Computed values

strontium- and zirconium-codoped wurtzite GaN, with 8.33% and 8.33% of cation sites occupied, respectively (stress-free, one quasi-random Ga40Sr4Zr4N48 cell, uniform polarization reversal through the layered hexagonal structure) was studied in r2SCAN+rVV10, where its volume per cation site (TS) equals 24.04 Å3, its c/a at the transition state equals 1.390 and its computed band gap E_g (at the transition state) equals 1.5 eV. the tetragonal (P42/nmc) phase of Hf0.5Zr0.5O2 doped with Ba on 3.12% of cation sites, with 1.56% of the O sites vacant for charge compensation (clamped to the polar phase's (001) plane at +3% biaxial strain, in its own lowest orientation, one quasi-random Zr16Hf15BaO63 cell) was studied in r2SCAN+rVV10 (remark: the tetragonal cell is distorted, and is tetragonal only on average), where its volume/cation equals 35.68 Å3 and its average biaxial film stress σ_f (compressive negative) equals 8.2 GPa. Dy-doped wurtzite GaN with Dy on 16.7% of cation sites (stress-free, one quasi-random Ga40Dy8N48 cell) was studied in r2SCAN+rVV10, where its volume/cation equals 24.52 Å3, its axial ratio equals 1.600 and its mean wurtzite u value equals 0.3816. Within r2SCAN+rVV10, Ge-doped antipolar orthorhombic Pbca Hf0.5Zr0.5O2 with 9.38% of the cation sites occupied by Ge (stress-free, one quasi-random Zr15Hf14Ge3O64 cell) is found to have a volume/cation of 32.85 Å3. Within r2SCAN+rVV10, Ba-doped antipolar orthorhombic Pbca ZrO2 with 3.12% Ba on the cation sites and 1.56% charge-compensating O vacancies on the O sites (clamped to the polar phase's (001) plane at +2% biaxial strain, in its own lowest orientation, one quasi-random Zr31BaO63 cell) is found to have a volume/cation of 34.61 Å3 and an average biaxial film stress σ_f (compressive negative) of 5.7 GPa. Gd-doped polar orthorhombic ZrO2 (Pca2₁) with Gd on 6.25% of cation sites and charge-compensating vacancies on 1.56% of O sites ((001) film at +2% biaxial strain, one quasi-random Zr30Gd2O63 cell, uniform polarization reversal through the tetragonal structure) was studied in r2SCAN+rVV10 (remark: the tetragonal structure is no minimum here, so the path may pass by others; 4f levels left out), where its volume per cation site (TS) equals 35.40 Å3 and its computed band gap E_g (at the transition state) equals 4.2 eV. wurtzite GaN with Sc on 25% of the cation sites, with the dopants filling adjacent basal planes in turn (stress-free, Ga36Sc12N48 cell) was studied in r2SCAN+rVV10, where its volume/cation equals 24.11 Å3, its axial ratio equals 1.620 and its mean wurtzite u value equals 0.3790. Ga-doped wurtzite Al0.67Sc0.33N with Ga on 8.33% of cation sites ((0001) film at +1% biaxial strain, one quasi-random Al28Sc16Ga4N48 cell, lowest unconstrained path found for polarization reversal in 48 formula units) was studied in r2SCAN+rVV10, where its volume per cation site (TS) equals 23.37 Å3, its c/a at the transition state equals 1.504 and its computed band gap E_g (at the transition state) equals 3.1 eV. Within r2SCAN+rVV10, oxygen-substituted layered hexagonal GaN, held flat, with O on 12.5% of anion sites and charge-compensating vacancies on 4.17% of cation sites (stress-free, Ga46N42O6 cell) is found to have a volume/cation of 21.98 Å3 and an axial ratio of 1.407. antipolar orthorhombic (Pbca) ZrO2 with Y on 12.5% of the cation sites and compensating vacancies on 3.12% of the O sites, with the dopants filling adjacent cation planes in turn, normal to the polar phase's a axis (stress-free, Zr28Y4O62 cell) was studied in r2SCAN+rVV10, where its volume/cation equals 34.37 Å3. Ba-doped polar orthorhombic HfO2 (Pca2₁) with Ba on 3.12% of cation sites and charge-compensating vacancies on 1.56% of O sites (stress-free, one quasi-random Hf31BaO63 cell, uniform polarization reversal with the polar and spacer layers swapping roles) was studied in r2SCAN+rVV10 (remark: another path to the same state is lower), where its volume per cation site (TS) equals 35.44 Å3 and its computed band gap E_g (at the transition state) equals 4.6 eV. Within r2SCAN+rVV10, non-polar orthorhombic (Pbcn) Hf0.5Zr0.5O2 with Ga on 6.25% of the cation sites and Ta on 6.25% of the cation sites (stress-free, one quasi-random Hf14Zr14Ga2Ta2O64 cell) is found to have a volume/cation of 35.92 Å3. antipolar orthorhombic (Pbca) ZrO2 with La on 6.25% of the cation sites and compensating vacancies on 1.56% of the O sites, with the dopants filling adjacent cation planes in turn, normal to the polar phase's c axis (stress-free, Zr30La2O63 cell) was studied in r2SCAN+rVV10, where its volume/cation equals 34.25 Å3. tetragonal (P42/nmc) HfO2 with Al on 6.25% of the cation sites, Ce on 3.12% of the cation sites and compensating vacancies on 1.56% of the O sites (stress-free, one quasi-random Hf29Al2CeO63 cell) was studied in r2SCAN+rVV10 (remark: the tetragonal cell is distorted, and is tetragonal only on average), where its volume/cation equals 33.23 Å3. Within r2SCAN+rVV10, tetragonal (P42/nmc) ZrO2 with La on 12.5% of the cation sites and F on 6.25% of the anion sites (stress-free, one quasi-random Zr28La4O60F4 cell) (remark: the tetragonal cell is distorted, and is tetragonal only on average) is found to have a volume/cation of 35.26 Å3. Within r2SCAN+rVV10, Sc-doped wurtzite GaN with Sc on 50% of cation sites, confined to alternate (0001) planes (stress-free, Ga24Sc24N48 cell) is found to have a volume/cation of 25.60 Å3, an axial ratio of 1.556 and a mean wurtzite u value of 0.3899. polar Pca2₁ Hf0.5Zr0.5O2 with cation-site fractions of 12.5% Sc and 12.5% Ta (stress-free, one quasi-random Hf12Zr12Sc4Ta4O64 cell, lowest unconstrained path found for polarization reversal in 32 formula units) was studied in r2SCAN+rVV10 (remark: the saddle is unconfirmed), where its volume per cation site (TS) equals 32.91 Å3 and its computed band gap E_g (at the transition state) equals 4.0 eV. polar orthorhombic (Pca21) HfO2 with Sc on 6.25% of the cation sites and compensating vacancies on 1.56% of the O sites ((111) film at +2% biaxial strain, one quasi-random Hf30Sc2O63 cell) was studied in r2SCAN+rVV10, where its volume/cation equals 33.89 Å3, its mean polar displacement of the anions from their fluorite sites equals 0.251 Å and its average biaxial film stress σ_f (compressive negative) equals 6.7 GPa. polar orthorhombic (Pca21) ZrO2 with Te on 12.5% of the cation sites (stress-free, one quasi-random Zr28Te4O64 cell) was studied in r2SCAN+rVV10, where its volume/cation equals 34.52 Å3 and its mean polar displacement of the anions from their fluorite sites equals 0.268 Å. O-deficient t-ZrO2 (P42/nmc) with 1.56% of O sites vacant and uncompensated (clamped to the polar phase's (001) plane at -2% biaxial strain, in its own lowest orientation, Zr32O63 cell) was studied in r2SCAN+rVV10, where its volume/cation equals 32.78 Å3 and its average biaxial film stress σ_f (compressive negative) equals -7.4 GPa. Within r2SCAN+rVV10, La-doped wurtzite Al0.75Sc0.25N with La on 16.7% of cation sites ((0001) film at +3% biaxial strain, one quasi-random Al28Sc12La8N48 cell) is found to have a volume/cation of 26.09 Å3, an axial ratio of 1.449, a mean wurtzite u value of 0.4082 and an average biaxial film stress σ_f (compressive negative) of 5.3 GPa. Within r2SCAN+rVV10, Hf0.5Zr0.5O2:Ge (Pca2₁, Ge on 6.25% of cation sites) (clamped to the polar phase's (001) plane at -3% biaxial strain, in its own lowest orientation, one quasi-random Hf15Zr15Ge2O64 cell) is found to have a volume/cation of 33.16 Å3 and an average biaxial film stress σ_f (compressive negative) of -3.2 GPa. Within r2SCAN+rVV10, polar orthorhombic (Pca21) HfO2 with Mg on 3.12% of the cation sites and compensating vacancies on 1.56% of the O sites ((111) film at -2% biaxial strain, one quasi-random Hf31MgO63 cell, lowest unconstrained path found for polarization reversal in 32 formula units) is found to have a volume per cation site (TS) of 32.66 Å3 and a computed band gap E_g (at the transition state) of 4.3 eV. Within r2SCAN+rVV10, layered hexagonal (held flat) AlN (clamped to the wurtzite phase's (0001) plane at -3% biaxial strain) is found to have a volume/cation of 17.94 Å3, an axial ratio of 1.518 and an average biaxial film stress σ_f (compressive negative) of -62.6 GPa. Within r2SCAN+rVV10, Y-doped wurtzite GaN with Y on 16.7% of cation sites (stress-free, one quasi-random Ga40Y8N48 cell, uniform polarization reversal through the layered hexagonal structure) is found to have a volume per cation site (TS) of 24.01 Å3, a c/a at the transition state of 1.387 and a computed band gap E_g (at the transition state) of 1.6 eV. polar orthorhombic (Pca21) HfO2 with Gd on 12.5% of the cation sites and Nb on 12.5% of the cation sites (stress-free, one quasi-random Hf24Gd4Nb4O64 cell) was studied in r2SCAN+rVV10, where its volume/cation equals 33.77 Å3 and its mean polar displacement of the anions from their fluorite sites equals 0.286 Å. polar orthorhombic (Pca21) Hf0.5Zr0.5O2 with Ba on 6.25% of the cation sites and compensating vacancies on 3.12% of the O sites ((001) film at +2% biaxial strain, one quasi-random Hf15Zr15Ba2O62 cell) was studied in r2SCAN+rVV10, where its volume/cation equals 35.13 Å3, its mean polar displacement of the anions from their fluorite sites equals 0.265 Å and its average biaxial film stress σ_f (compressive negative) equals 7.0 GPa. Within r2SCAN+rVV10, wurtzite Ga0.75Sc0.25N with In on 16.7% of the cation sites (stress-free, one quasi-random Ga28Sc12In8N48 cell) is found to have a volume/cation of 25.29 Å3, an axial ratio of 1.591 and a mean wurtzite u value of 0.3832. Lu-doped wurtzite Ga0.75Sc0.25N with Lu on 4.17% of cation sites (stress-free, one quasi-random Ga34Sc12Lu2N48 cell) was studied in r2SCAN+rVV10, where its volume/cation equals 24.38 Å3, its axial ratio equals 1.580 and its mean wurtzite u value equals 0.3853. Within r2SCAN+rVV10, Mg-doped wurtzite ZnO with Mg on 33.3% of cation sites ((0001) film at -1% biaxial strain, one quasi-random Zn32Mg16O48 cell, lowest unconstrained path found for polarization reversal in 48 formula units) is found to have a volume per cation site (TS) of 23.65 Å3, a c/a at the transition state of 1.657 and a computed band gap E_g (at the transition state) of 2.0 eV. Within r2SCAN+rVV10, polar orthorhombic (space group No. 29) HfO2 co-substituted with Al (12.5% of cation sites) and Ce (6.25% of cation sites) plus compensating O-site vacancies (3.12% of O sites) (stress-free, one quasi-random Hf26Al4Ce2O62 cell, lowest unconstrained path found for polarization reversal in 32 formula units) is found to have a volume per cation site (TS) of 33.30 Å3 and a computed band gap E_g (at the transition state) of 2.0 eV. In-doped polar orthorhombic ZrO2 (Pca2₁) with In on 6.25% of cation sites and charge-compensating vacancies on 1.56% of O sites (stress-free, one quasi-random Zr30In2O63 cell, uniform polarization reversal through the tetragonal structure) was studied in r2SCAN+rVV10, where its volume per cation site (TS) equals 34.03 Å3 and its computed band gap E_g (at the transition state) equals 3.9 eV.